formula, symmetry, system, experiment, theory, remark, result
ordered Sn₀.₄Si₀.₆C, No. 160, -, -, PET-OMAD-S (machine-learned potential), -, minimum optical phonon frequency ω_min at the Γ point (imaginary modes negative) 75.47 1/cm
NbPt2Se6, P-3m1, -, -, optB88-vdW, -, density of states N(E) averaged over approximately EF ± 0.2 eV 0.364 states/eV per atom
Na2Bi2S3Te, Cm, +0.8% uniaxial strain along [100], -, DFT-PBE, -, unit-cell edge length a 14.39 angstrom; lattice parameter b 4.167 angstrom; length of lattice vector c 7.247 angstrom; density 5.328 g cm⁻³; ⟨dNN⟩ 2.870 angstrom; shortest center-to-vertex distance in the S coordination polyhedron 2.803 angstrom
AuInO, No. 67, P = 12 GPa, -, DFT-r2SCAN, -, largest In–ligand distance in the first coordination shell 2.232 angstrom; volume strain εV -17.28 %
GaInSc₂O₆, No. 164, -0.75% uniaxial strain parallel to [0001], -, DFT-PBE, -, calculated bandgap energy 2.0 eV
In₄Pt, No. 229, -, -, DFT (LDA), doubtful, density of states N(E) averaged over approximately EF ± 0.2 eV 0.551 states/eV per atom
ordered WS₁.₂₅Se₀.₇₅, No. 1, -, -, PBE+D3(BJ), -, density 8.536 g cm⁻³; ⟨dNN⟩ 2.437 angstrom; unit-cell edge length a 5.547 angstrom; lattice parameter b 6.404 angstrom; length of lattice vector c 7.189 angstrom
BiSbSeTe₂, No. 160, -, -, HSE06@PBE, doubtful: the gap is so narrow that the bands may be crossed or inverted, calculated direct band gap 0.017 eV
CoAgSn2, P-3m1, -, -, MACE-MPA-0 (machine-learned potential), -, enthalpy of formation 0.0 eV/atom
stumpflite (PtSb), -, P63/mmc before relaxation, "band gap = 0 eV (B8_1, a metal, no gap)", DFT-PBEsol, -, calculated bandgap energy 0.0 eV
NiPdFeMn, No. 47, -, -, DFT (LDA), -, density of states N(E) averaged over approximately EF ± 0.2 eV 1.179 states/eV per atom; mean carrier speed at the Fermi energy 2.664 10⁵ m/s; spin polarization around the Fermi energy -41.16 %; largest local magnetic moment (spin contribution) 3.256 Bohr magnetons
VCr2Sn, Ama2, -, -, MACE-MPA-0 (machine-learned potential), -, volume 15 A^3/atom